Simulation summary

We ran G₀W₀@r2SCAN (with r2SCAN's spin-orbit coupling added) on monoclinic As₄S₄ (space group C2/c, #15) and found that its calculated least direct gap by G0W0 with spin-orbit coupling is 3.03 eV and its calculated excess of the least direct gap over the band gap by G0W0 with spin-orbit coupling is 0.15 eV.
When orthorhombic W₂NiB₂ (space group Immm, #71) is calculated with DFT-r2SCAN, the net magnetic moment is 0.0 μB per atom.
We ran r2SCAN with independent particles and HSE06's gap on triclinic LiCd₂Zn₂AlS₆ (space group P1, #1) (gap: HSE06, wavelength: 589, thickness: 500) and found that its spread of the onset of absorption between polarisations is 0.19 eV, its absorption coefficient at 589 nm is 0.00 per μm, its limiting solar efficiency of a film 500 nm thick is 1.8 %, its electronic permittivity by independent particles is 4.84 and its Abbe number is 18.8.
When hexagonal In₂Zr₆P₃Se₆ (space group P6₃/m, #176) is calculated with DFT-r2SCAN, the volume is 24 Å³ per atom.
We ran DFT-r2SCAN on trigonal LaHgSn₂P₂ (space group P3̄m1, #164) and found that its net magnetic moment is 0.0 μB per atom.
We ran RPBE on the (210) surface of WCoB (space group Pnma) and found that its adsorption energy of whole N2 in RPBE is -0.53 eV.
We ran DFT-r2SCAN on tetragonal AgCu₂TaTe₄ (space group P4̄2m, #111) and found that its bulk modulus is 28 GPa.
We ran DFT-r2SCAN on the (100) face of monoclinic Sr₁₅Be(O₂)₁₆ (space group Cm, #8) and found that its surface energy is 0.4 J/m².
When trigonal Cd₉(OH)₂I₂Cl₄F₁₀ (space group P3̄m1, #164) is calculated with HSE06+D3, the net magnetic moment is 0.0 μB per atom.
When tetragonal Sc₂Rh₃Hg₂ (space group P4/mmm, #123) is calculated with DFT-r2SCAN, the density is 10.32 g/cm³, the cohesive energy is 4.22 eV/atom and the states at Fermi level is 0.321 per eV per atom.
In experiments on La2Si2O7 (monoclinic, P21/c), the density is 4.85 g/cm³. When monoclinic La₂Si₂O₇ (space group P2₁/c, #14) is calculated with DFT-r2SCAN, the density is 4.64 g/cm³ and the cohesive energy is 6.80 eV/atom.
We ran HSE06+D3 on triclinic TlCd₂InO₂(OH)₄F₂ (space group P1, #1) and found that its volume is 11 Å³ per atom.
We ran DFT-r2SCAN on cubic Na₃Er₄Pd₂₄AuO₃₂ (space group Im3̄, #204) (remark: 4f moments left out) and found that its net magnetic moment is 0.0 μB per atom.
We ran DFT-r2SCAN on orthorhombic CuGe₂N₃ (space group Cmc2₁, #36) and found that its density is 6.17 g/cm³, its energy above competing phases is 105 meV/atom and its cohesive energy is 4.33 eV/atom.
We ran DFT-r2SCAN on orthorhombic Ti₉Si₁₂Se₂S (space group F222, #22) and found that its mean surface energy of the equilibrium shape is 0.59 J/m², its share of the equilibrium shape on its main form of face is 73 %, its flatness of the equilibrium shape is 5.55, its elongation of the equilibrium shape is 1.02, its sphericity of the equilibrium shape is 0.59 and its formation energy of a 5 nm particle is -0.645 eV per atom.
We ran DFT-r2SCAN on Zn3Ga10GeAs14 (space group C2) and found that its bulk modulus is 70 GPa.
We ran r2SCAN+rVV10 on rhombohedral Zr₂PTe₂ (space group R3̄m, #166) and found that its formation energy is -1.3 eV per atom.
When He in an interstitial position (Heᵢ) in cubic Mg₄Ir₆PtAs₆ (space group Im3̄m, #229) is calculated with DFT-r2SCAN (remark: in a cell of 17 atoms), the binding energy of one added He atom is -1.93 eV and the volume that one added He atom takes up is 6.3 Å³.
Measurements on MgFe2O4 (magnesioferrite, Fd-3m) find a saturation magnetisation of 0.138 T. Measurements on MgFe2O4 (spinel, Fd-3m) find an ordered moment of 2.48 μB (for Fe, Fe3+ on octahedral B site, 14 mol% Mg on A sites, neutron diffraction). When MgFe2O4 (space group P4122) is calculated with DFT-r2SCAN, the largest atomic moment is 3.79 μB, the magnetisation is 0.00 T and the lead of parallel spins over the best other order is -327 meV per magnetic atom.
When CsLiSn2 (space group P63/mmc) is calculated with r2SCAN+rVV10, the net magnetic moment is 0.0 μB per atom.
We ran r2SCAN+rVV10 on monoclinic K₃SnPo₃ (space group P2₁/c, #14) and found that its formation energy is -0.8 eV per atom.
When tetragonal AcVO₃ (space group I4/mcm, #140) is calculated with DFT-HSE06, the net magnetic moment is 0.0 μB per atom.
When the (210) face of cubic PrRhTe (space group F4̄3m, #216) is calculated with r2SCAN+rVV10, the surface energy is 1.2 J/m².
We ran DFT-r2SCAN on LuY2CuO6 (space group Cmme) and found that its net magnetic moment is 0.0 μB per atom.
We ran DFT-r2SCAN on defect chalcopyrite CdGa₂S₄ and found that its net magnetic moment is 0.0 μB per atom.
When monoclinic Na₃Cd₁₄RhTe₁₆ (space group C2, #5) is calculated with r2SCAN+rVV10, the net magnetic moment is 0.0 μB per atom.
We ran DFT-PBEsol on orthorhombic HgRhSiO₄(OH) (space group Pnma, #62) and found that its formation energy is -1.4 eV per atom.
When ZrSi2 (Cmcm) is measured, the density is 4.7 g/cm³. We ran DFT-r2SCAN on C49 ZrSi₂ and found that its density is 4.87 g/cm³, its energy above competing phases is -4 meV/atom, its cohesive energy is 5.67 eV/atom and its states at Fermi level is 0.21 per eV per atom.
When rhombohedral InAlO₃ (space group R3c, #161) is calculated with DFT-r2SCAN, the formation energy is -2.5 eV per atom.
We ran DFT-r2SCAN on the (001) face of monoclinic Sr₄WO₇ (space group P2₁, #4) and found that its surface energy is 0.8 J/m².
We ran r2SCAN+rVV10 on monoclinic LiVO₂(OH)₂ (space group P2₁, #4) and found that its density is 2.74 g/cm³ and its cohesive energy is 4.75 eV/atom.
We ran DFT-r2SCAN on the (011) face of orthorhombic NaLiO (space group Pnma, #62) and found that its surface energy is 0.6 J/m².